Computed values

chalcopyrite silver aluminium sulfide (I-42d, no. 122) by r2SCAN+rVV10, without spin-orbit coupling, averaged at 300 K, over all directions => direction-averaged hole mass 2.13 m0
Al5CuSe8 (F-43m, no. 216) by r2SCAN, averaged at 300 K, over all directions => direction-averaged hole mass 1.13 m0
BrOTb (R-3m, no. 166) by r2SCAN, averaged at 300 K, over all directions => direction-averaged hole mass 1.02 m0
Ba2O8Sn3 (C2/m, no. 12) by r2SCAN, averaged at 300 K, over all directions => direction-averaged hole mass 2.70 m0
keutschite (AgAsCu2S4) by r2SCAN, averaged at 300 K, over all directions => direction-averaged hole mass 0.61 m0
MgCdZn2S4 (I-42m) by r2SCAN+rVV10, averaged at 300 K => direction-averaged hole mass 0.98 m0
CuGaMnS3 (C2221, no. 20) by r2SCAN+rVV10, without spin-orbit coupling, averaged at 300 K, over all directions => direction-averaged hole mass 2.06 m0
AlGeLiSe4 (I-4, no. 82) by r2SCAN+rVV10, without spin-orbit coupling, averaged at 300 K, over all directions => direction-averaged hole mass 1.39 m0
Cr2LaO6Pr (Pmc21, no. 26) by r2SCAN+rVV10, without spin-orbit coupling, averaged at 300 K, over all directions => direction-averaged hole mass 4.91 m0
orthorhombic ZnGeN2 (Pna21) by r2SCAN, averaged at 300 K, over all directions => direction-averaged hole mass 1.34 m0
Ga2O5Sr2 (Ima2, no. 46) by r2SCAN+rVV10, averaged at 300 K => direction-averaged hole mass 1.31 m0
Cu2KS4V (Ama2, no. 40) by r2SCAN, averaged at 300 K, over all directions => direction-averaged hole mass 1.66 m0
B2Ba2ClHoO6 (P21/m, no. 11) by r2SCAN+rVV10, without spin-orbit coupling, averaged at 300 K, over all directions => direction-averaged hole mass 3.30 m0
Be2O5Sr3 (P21/c, no. 14) by r2SCAN+rVV10, averaged at 300 K => direction-averaged hole mass 2.56 m0
ilmenite-type MgGeO3 (R-3) by r2SCAN, without spin-orbit coupling, averaged at 300 K, over all directions => direction-averaged hole mass 3.40 m0
CaGa4O7 (C2/c, no. 15) by r2SCAN, without spin-orbit coupling, averaged at 300 K, over all directions => direction-averaged hole mass 2.87 m0
Y3CoO6 (R-3) by r2SCAN+rVV10, without spin-orbit coupling, averaged at 300 K, over all directions => direction-averaged hole mass 13.35 m0
barium antimonate (BaSb2O6) (P-31m, no. 162) by r2SCAN, without spin-orbit coupling, averaged at 300 K, over all directions => direction-averaged hole mass 4.27 m0
CaGeSe2 (R-3m, no. 166) by r2SCAN+rVV10, without spin-orbit coupling, averaged at 300 K, over all directions => direction-averaged hole mass 0.51 m0
spinel zinc gallate (Fd-3m, no. 227) by r2SCAN+rVV10, averaged at 300 K => direction-averaged hole mass 2.05 m0
boron monoselenide (BSe) (R-3m, no. 166) by r2SCAN, averaged at 300 K, over all directions => direction-averaged hole mass 0.67 m0
cubic spinel cadmium indate by r2SCAN+rVV10, averaged at 300 K => direction-averaged hole mass 5.27 m0
Nb2MoO6 (P42/mnm) by r2SCAN+rVV10, averaged at 300 K => direction-averaged hole mass 1.25 m0
ordered Mg0.25Cd0.75S (P-43m, no. 215) by r2SCAN, averaged at 300 K, over all directions => direction-averaged hole mass 1.06 m0
In2SnO5 (Pnnm) by r2SCAN, averaged at 300 K, over all directions => direction-averaged hole mass 1.97 m0
Ba3Hf2O7 (I4/mmm) by r2SCAN+rVV10, without spin-orbit coupling, averaged at 300 K, over all directions => direction-averaged hole mass 2.46 m0
GeS4Sr2 (P21/m, no. 11) by r2SCAN, averaged at 300 K, over all directions => direction-averaged hole mass 0.94 m0
Li4Hf3S8 (R-3m) by r2SCAN+rVV10, without spin-orbit coupling, averaged at 300 K, over all directions => direction-averaged hole mass 1.05 m0
silver aluminium telluride (AgAlTe2) (I-42d, no. 122) by r2SCAN+rVV10, without spin-orbit coupling, averaged at 300 K, over all directions => direction-averaged hole mass 0.57 m0
Ga11LaO20Sr2 (Cm, no. 8) by r2SCAN+rVV10, averaged at 300 K => direction-averaged hole mass 4.94 m0
AsPSiZn (I212121, no. 24) by r2SCAN+rVV10, without spin-orbit coupling, averaged at 300 K, over all directions => direction-averaged hole mass 0.42 m0
CoHo3O6 (Cmc21, no. 36) by r2SCAN+rVV10, without spin-orbit coupling, averaged at 300 K, over all directions => direction-averaged hole mass 25.10 m0